Computed values

| Crystal | Symmetry | Theory | RPA stabilization energy of the lowest antiferro- or ferrimagnetic order over FM [meV per magnetic atom] |
|---|---|---|---|
| Cs2NiFeO4 | P-1 | derived from the RPA on the spins' coupling (on r2SCAN+U's orbitals) | 359 |